Q: What does r2SCAN on r2SCAN+rVV10 geometries give for an N atom (in C4H12NSi; bonded to 2 C and Si, and to Hf of the surface) of the adsorbed product of the step SiH2(NEt2)2 → SiH2(NEt2)* + NEt2* on pristine (-111) facet of m-HfO2 (surface concentration Γ = 0.76 nm⁻²) (remark: the product may have lower forms)?
A: The Bader charge of N (ground state) is -1.51 e, the Bader charge of N (with the core hole, counting its charge) is -1.32 e and the adsorbate's gain of Bader electrons with the core hole (which overstates the charge transfer) is 0.18.

Q: What does r2SCAN on r2SCAN+rVV10 geometries give for a surface N atom (bonded to 2 H and Al, and to Ti of the adsorbate; 0.1 Å above the adsorbate-free surface's top heavy atom; one of 2 alike) beside intact adsorbed TiCl4 on NH2/H-terminated AlN(10-10) (one NH2 on each top-layer Al, one H on each top-layer N) (surface concentration Γ = 1.08 nm⁻²)?
A: The Bader charge of N (ground state) is -1.53 e and the Bader charge of N (with the core hole, counting its charge) is -1.41 e.